r2SCAN on HSE06 geometries predicts that Ti_Al–Li_Al in wurtzite AlN (charge 0, spin 1/2, about Cs symmetry, nucleus: Al with 4 N at 1.87 to 1.91 Å, 1.89 Å from the atom with the most spin, mean of 2 alike) has a quadrupole coupling eQVzz/h of ²⁷Al of 5.16 MHz and a net spin on the atom (in its Voronoi cell) of -0.005 electrons. optB88-vdW//rev-vdW-DF2 predicts that the reaction CH3N(CH2)CH3* → CH3N(CH)CH3* + H* on Al/Ru-terminated RuAl(110) (remark: not checked against measurements) has a reaction energy (each species adsorbed separately) of -0.34 eV. r2SCAN molecular dynamics gives one impact of a neutral 25 eV Ne atom on two-dimensional MoS2 monolayer (incident at 90° to the surface plane, undeflected path 1.44 Å from one S and 1.89 Å from a second, both in the topmost layer, target temperature 0 K, depth increasing inward from the highest host atom) (remark: one trajectory, not a mean) a kinetic energy of the projectile (at 0.8 fs) of 25.01 eV, a kinetic energy of the projectile (at 5 fs) of 24.86 eV, a kinetic energy of the projectile (at 9.3 fs) of 23.81 eV, a kinetic energy of the projectile (at 13.7 fs) of 20.12 eV, a kinetic energy of the projectile (at 16.6 fs) of 16.73 eV and a kinetic energy of the projectile (at 18.7 fs) of 14.63 eV. PBEsol + harmonic transition-state theory on rescaled r2SCAN geometries and vibrations gives one chlorine atom introduced into the amorphous Ta50Si20N30 structure (mean of per-cell values, not corrected for tunneling) (remark: not checked against measurements; a site's energy may be too low, if the glass itself settled; a most stable site has a host atom moved to another place, and a lower one may have been missed; mostly host atoms move at a saddle, so the prefactor is poor; a lower path may have been missed; the glass itself settled at a site, which makes this unsure; the chain of hops may not join up in DFT; for H in metallic glasses such barriers are mostly above the measured ones; a learned potential made the glass; may be off by several orders of magnitude) a log10 of the diffusivity in m²/s (25 °C) of -73.8, a log10 of the diffusivity in m²/s (100 °C) of -60.4 and a log10 of the diffusivity in m²/s (400 °C) of -36.5. PBEsol + non-self-consistent spin-orbit coupling on rescaled r2SCAN geometries predicts that a free-standing 0.78 nm thick (10-11) film of TaSi2 [P6222] (20 atomic layers, both faces Si-terminated and cut 0.67 Å above the next Si layer, 300 K, current along [11-2-3]) (remark: not checked against measurements) has a ballistic conductance per width of 1.90 G₀/nm, a ballistic conductance per cross-sectional area of 0.190 ×10¹⁵ S/m², a ratio to the bulk's ballistic conductance per area of 0.503 and a ratio to the bulk's conductivity (at the same constant relaxation time) of 0.157. DFT-PBEsol predicts that a W_Ga center in zinc-blende GaSb [F-43m] (charge state +1, 2 unpaired electrons) (remark: the host's gap nearly or wholly closes in this functional) has a stretching force constant between W and Sb (the 4 nearest Sb) of 8.9 eV/Å². RPBE//r2SCAN+rVV10 gives the reaction Fe* + 3 F* + 2 CH4(g) → Fe vacancy + FeF(CH3)2(g) + 2 HF(g) at a top Fe atom (originally bonded to 5 F) on (01-12) FeF3 at the fivefold site (surface area of 1.33 nm² per cell) (remark: r2SCAN+rVV10 missed its lab check on which materials etch) an overall reaction energy per atom removed of 4.80 eV. PBEsol on HSE06 geometries predicts that Va_O–Va_O in theta-Al2O3 (charge +1, spin 1/2, on the O site with 3 Al at a mean 1.83 Å and the O site with 3 Al at a mean 1.79 Å, about C1 symmetry, nucleus: O with 3 Al at 1.76 to 1.84 Å, 3.47 Å from the atom with the most spin) (remark: this charge is never the stable one) has an isotropic ¹⁷O hyperfine coupling a of -14.8 MHz, an axial ¹⁷O hyperfine coupling b (A∥ = a + 2b) of -2.46 MHz, a quadrupole coupling eQVzz/h of ¹⁷O of 4.00 MHz and a net spin on the atom (in its Voronoi cell) of 0.024 electrons. harmonic transition-state theory on RPBE//rev-vdW-DF2 gives the reaction CH3OH* → CH3* + OH* on Co/Si-terminated CoSi2(110) a log10 of the forward rate constant in s⁻¹ (200 °C) of 2.7, a log10 of the forward rate constant in s⁻¹ (300 °C) of 4.8, a log10 of the forward rate constant in s⁻¹ (400 °C) of 6.2, a log10 of the backward rate constant in s⁻¹ (300 °C, per site at unit coverages) of -5.7 and a log10 of the reaction probability per collision from the gas (300 °C) of -10.4. DFT-PBEsol predicts that antipolar orthorhombic Pbca HfO2 (film constrained in plane to the (101) net of the polar phase, biaxially strained by +3%, in its own energetically favored orientation) (remark: not checked against measurements) has an energy relative to the polar Pca21 film of -7.9 meV per formula unit. r2SCAN with half a core hole gives an O atom (neighbours Ga at 1.90 Å (which has 4 O), Ga at 1.93 Å (5 O), Ga at 2.01 Å (5 O), Zn at 2.05 Å (4 O); 2.34 Å from the defect) at an O vacancy (charge 0; the missing O was bonded to 1 In, 1 Ga and 2 Zn; nearest metals Zn at 1.7 Å, In at 1.7 Å, Zn at 1.8 Å, Ga at 2.4 Å and Ga at 3.6 Å) in amorphous mixed oxide of indium, gallium and zinc in the atomic proportions 1:4:1 (1 eV smearing, energy calibration from the experimental ZnO peak position) (remark: such values missed their lab check; a learned potential made the glass) an onset of the O K-edge absorption (where the cross-section reaches 0.25 Mb) of 532.91 eV, a centroid of the O K-edge absorption (over 528 to 548 eV) of 539.52 eV, a peak energy of the O K-edge absorption (1st of 4 peaks) of 535.2 eV, a peak energy of the O K-edge absorption (2nd of 4 peaks) of 537.1 eV, a peak energy of the O K-edge absorption (3rd of 4 peaks) of 541.8 eV and a peak energy of the O K-edge absorption (4th of 4 peaks) of 544.4 eV. DFT-PBEsol predicts that the band of the antisymmetric Mo-F stretch of F bonded to Mo (the higher in wavenumber of 2 such; one mode per cell) at the reacting site after the step MoF6 → MoF5* + F* on pristine Ir(111) slab (in-plane cell area of 1.0 nm²) (remark: such values missed their lab check in r2SCAN+rVV10; the product may have lower forms) has a harmonic wavenumber of 705 cm-1. r2SCAN ΔSCF on r2SCAN+rVV10 geometries predicts that a surface Zn atom (bonded to 3 O, and to O of the adsorbate; level with the adsorbate-free surface's top heavy atom) beside intact adsorbed EtOH on clean wz-ZnO(10-10) surface (θ = 0.75 nm⁻²) (remark: its calibration, in a metal, may not carry over) has a core-level Zn 2p3/2 binding energy (from the vacuum level of the adsorbate-free surface, calibrated to one measured line) of 1026.30 eV. DFT-PBEsol gives the band of the antisymmetric C-H stretch of CH3 bonded to N (the 3rd highest in wavenumber of 3 such; one mode per cell) at the reacting site before the step O-H* + (O)2Hf(NEtMe)2* → (O)3Hf(NEtMe)* + HNEtMe (earlier: Hf(NEtMe)4 binds at O-H and loses NEtMe as HNEtMe, then the grafted group loses NEtMe as HNEtMe to another O-H) on amorphous SiO2 with 4.1 OH/nm² (in-plane cell area of 1.5 nm²) (remark: not checked against measurements; one small patch, and a learned potential made the glass; rough, from few k-points) an infrared intensity (per cell, summed over both in-plane directions) of 31 km/mol. HISS gives a W_i center in zinc-blende GaAs [F-43m] (net spin moment: 3 μB for charge +3, 2 μB for charge +2) (remark: such values missed their lab check) a relaxation energy (charge +3, from the geometry of charge +2) of 0.18 eV, a Huang Rhys factor (charge +3, from the geometry of charge +2) of 11, an effective phonon energy (charge +3, along the +3/+2 configuration coordinate) of 15 meV, a relaxation energy (charge +2, from the geometry of charge +3) of 0.18 eV, a Huang Rhys factor (charge +2, from the geometry of charge +3) of 9.8 and an effective phonon energy (charge +2, along the +3/+2 configuration coordinate) of 17 meV. DD-RSH-CAM gives a Sn_Te center in BiSbTe3 [P2/m] (ordered-alloy host, defect on the 2n Wyckoff position with 1 Sb and 2 Bi neighbours (mean distance 3.04 Å)) (remark: a charge may not be stable; a further charge may be stable; this method missed its lab check) a highest stable charge of 2 e. optB88-vdW//rev-vdW-DF2 predicts that an adlayer of atomic O on Al/Cu-terminated η2-CuAl(001) (axes b < c < a) (in-plane cell area 1.23 nm²) (remark: not checked against measurements; the surface itself rearranges; lies above a mixture of thinner and denser layers in rev-vdW-DF2) has a mean formation energy per adsorbate (4.1 per nm², against O2(g)) of -4.05 eV. rev-vdW-DF2 gives the reaction Ni(iPr-amd)2(g) → Ni(s) + 2 CH3CH(CH3)NCHCH3(g) + 2 C2H2(g) + 2 HCN(g) + 3 H2(g) (iPr-amd: N,N'-diisopropylacetamidinate) (remark: this method missed its lab check, putting depositions too far uphill) an electronic reaction energy of 9.48 eV, a reaction free energy with each gas at 1 bar (200 °C) of 2.37 eV, a reaction free energy with each gas at 1 bar (300 °C) of 1.13 eV and a reaction free energy with each gas at 1 bar (400 °C) of -0.12 eV. HSE06 on r2SCAN geometries predicts that Si (Fd-3m) substitutionally doped with 1.5×10²¹ cm⁻³ S (3.12 at.%) (neutral dopants in a periodic supercell, undoped r2SCAN lattice parameters, without SOC) (remark: not checked against measurements) has a calculated band gap of the undoped host of 1.142 eV. harmonic transition-state theory on RPBE//rev-vdW-DF2 gives the bond-breaking step CH3CH2I* → CH2CH2I* + H* on oxygen-precovered ruthenium (0001), 9.8 O nm⁻² (in-plane cell area 1.02 nm²) (remark: the barrier may be too high, as the path starts above the reactants' lowest state) a log10 of the forward rate constant in s⁻¹ (200 °C) of -4.5, a log10 of the forward rate constant in s⁻¹ (300 °C) of -1.7, a log10 of the forward rate constant in s⁻¹ (400 °C) of 0.3 and a log10 of the backward rate constant in s⁻¹ (300 °C, per site at unit coverages) of 9.0. B3LYP-D4/C-PCM gives the intermediate minimum on the reaction profile for In–P scission by OH⁻ in the water-solvated InP model cluster In(OH)2(H2O)-PH2 (4 further explicit waters, etchant at 1 mol/L, hydrolysis; at this point: with the bond broken and no new group other than water on the metal) a In-P distance (bond to the leaving group) of 4.360 Å. ωB97M-V with measured sublimation enthalpies and rev-vdW-DF2's formation energy of the solid predicts that the reaction ScCp3(g) + 1/2 Si2H6(g) → ScSi(s) + 3 CpH(g) (remark: this method missed its lab check) has a reaction enthalpy at 298 K of 1.35 eV. DFT (r2SCAN) predicts that Sc_Zr–Nb_Zr in monoclinic ZrO2 (charge-state-specific ground-state geometry) (remark: not checked against measurements) has a relaxation volume (charge 0) of -4.5 Å³, a slope of the formation energy with tensile biaxial strain in the (001) plane (charge 0) of 87 meV/% and a slope of the formation energy with tensile strain under uniaxial stress along [100] (charge 0) of 23 meV/%. optB88-vdW//rev-vdW-DF2 gives SiF3N(CH3)2(a) → SiF2N(CH3)2(a) + F(a) on Ti5Si3(0001)-Si/Ti (remark: the same calculation in rev-vdW-DF2 missed its lab check; the program warned about an electronic state; the barrier may be too low, as DFT didn't follow the whole path) an activation barrier from the adsorbed reactant of 0.11 eV and an energy of the transition state relative to the gas-phase reactant of -2.02 eV.